With r2SCAN+D3(BJ), we obtain for the point defect P_As in Hg₃As₂Cl₂ (space group P1̄, No. 2) (1 in every 10 substituted) a lattice parameter a of 4.373 Å, a b lattice parameter of 5.948 Å, a unit-cell edge length c of 8.332 Å, an average nearest-neighbor distance at the 3-coordinate dopant site of 2.395 Å and a ΔV_atom/V_atom of -0.670 %.

With SG4, we obtain for the (110) surface of Sc3Ir2Zn (space group P4/mmm) (4.5 Å film) (remark: doubtful: it includes the strain energy of another functional's geometry) a surface energy γ of 1.62 J/m2.

Calculations on Sr₄Zr₄O₁₁ (space group P1, No. 1) with GW (G0W0@r2SCAN) yield a calculated widest band gap in the vicinity of the Fermi level of 2.433 eV and a calculated ε(lowest unoccupied) − ε(highest occupied) of 1.871 eV.

Calculations on the point defect Pt_Cu in Ti₂Ta₂Ru₃Cu (space group R3m, No. 160) (1 in every 4 substituted) with PET-OMat-S (machine-learned potential) yield a substitution energy of -1.06 eV.

With PBEsol, we obtain for Cu2AlS3 (space group Cm) a calculated band gap of 0.00 eV.

Calculations on the neutral point defect Te_Se in a sheet of In₂TeSe (simulation box of 36 atoms) with HSE06 yield a calculated widest band gap in the vicinity of the Fermi level of 2.022 eV and a calculated ε(lowest unoccupied) − ε(highest occupied) of 2.022 eV.

Calculations on Fe₅NiAl₆ (space group Cmmm, No. 65) with PET-OMat-S (machine-learned potential) yield a volume per atom of 11.8 A^3/atom.

With r2SCAN+D3(BJ)-ATM, we obtain for Rh₂AgGa₂ (space group P4/mbm, No. 127) a volume per atom of 14.6 A^3/atom.